Calculated properties

- Cr2NiIr5 [I4/mmm]: r2SCAN density 17.35 g/cm³, mean distance to the nearest neighbour 2.662 Å, lattice constant a 5.365 Å, lattice constant c 7.472 Å, mean distance from the Ir site to its 12 nearest neighbours 2.669 Å
- Sr2AuSn [Amm2]: r2SCAN density 6.213 g/cm³, mean distance to the nearest neighbour 3.054 Å, lattice constant a 4.773 Å, lattice constant b 4.861 Å, lattice constant c 11.31 Å, mean distance from the Sn site to its 2 nearest neighbours 2.788 Å
- AlPdU [P-62m]: PBEsol density 11.01 g/cm³, mean distance to the nearest neighbour 2.739 Å, lattice constant a 6.768 Å, lattice constant c 4.235 Å, mean distance from the Al site to its 12 nearest neighbours 2.959 Å
- LiRuSiV [F-43m]: PBEsol density 6.378 g/cm³, mean distance to the nearest neighbour 2.510 Å, lattice constant a 5.797 Å, mean distance from the V site to its 8 nearest neighbours 2.510 Å
- Ge3SSe2Te3 [P3m1]: r2SCAN+rVV10 density 5.835 g/cm³, mean distance to the nearest neighbour 2.649 Å, lattice constant a 3.672 Å, lattice constant c 19.27 Å, mean distance from the Ge site to its first shell of neighbours 2.637 Å
- Zr4Ni [I4/mmm]: r2SCAN density 6.906 g/cm³, mean distance to the nearest neighbour 2.931 Å, lattice constant a 3.222 Å, lattice constant c 19.62 Å, mean distance from the Zr site to its first shell of neighbours 3.196 Å
- TiVO4 [Cmmm]: PBEsol density 4.488 g/cm³, mean distance to the nearest neighbour 1.920 Å
- AsO2 (arsenic dioxide) [C2/m]: HSE06+D3 density 4.601 g/cm³, mean distance to the nearest neighbour 1.685 Å, lattice constant a 11.50 Å, lattice constant b 3.149 Å, lattice constant c 9.840 Å, β of the conventional cell 120.0 °